r2SCAN on HSE06 geometries run on β-Si3N4 (space group P63/m), C replacing Si, charge +1, spin 1/2, about Cs symmetry, nucleus: Si with 4 N at 1.73 to 1.75 Å, 3.35 Å from the atom with the most spin, mean of 2 alike (remark: the isotropic part lacks core polarization) finished: isotropic ²⁹Si hyperfine parameter A_iso = 3.29 MHz, axial component b of the ²⁹Si hyperfine tensor (A∥ = a + 2b) = -0.62 MHz